Computed values

1. hydroxyl-covered (0001) face of alpha-Al₂O₃ bearing 15.3 bridged OH groups per square nanometre, Cu atom (in C8H17Cu2N2; bonded to N and Cu, and to O of the surface; one of 2 alike) of the adsorbed product of the step O-H* + [Cu(iPr-amd)]2 → O-Cu2(iPr-amd)* + HiPr-amd (iPr-amd = N,N'-diisopropylacetamidinato), coverage 0.73 per nm²: HSE06 ΔSCF on r²SCAN+rVV10 geometries (remark: not checked against measurements; the product may have lower forms; less sure for a transition metal in a compound) core-level Cu 2p3/2 binding-energy shift (relative to Cu bonded to 2 N in gaseous [Cu(iPr-amd)]2) -0.81 eV
2. bare (111) face of Cu₂O, surface Cu atom (bonded to O, and to Cl of the adsorbate; 0.5 Å below the adsorbate-free surface's top heavy atom) beside reacted AlMe2Cl (split into CH3AlCl (on Cu and O) and CH3O (with O from the slab, with no bond to the surface)), coverage 0.81 per nm²: PBEsol ΔSCF on r²SCAN+rVV10 geometries (remark: its lab check passed, but had no case like this; another termination may be more stable; the surface is metastable, as it has a lower form; other products may be lower; less sure for a transition metal in a compound) Cu 2p3/2 chemical shift referenced to the substrate's own Cu 2p3/2 line 0.47 eV